Within GFN1-xTB (tight binding), W$_4$SSe$_7$ in P3m1, #156 (+2.4% (0001) biaxial strain) is found to have a m$_e$* of 0.61 m₀.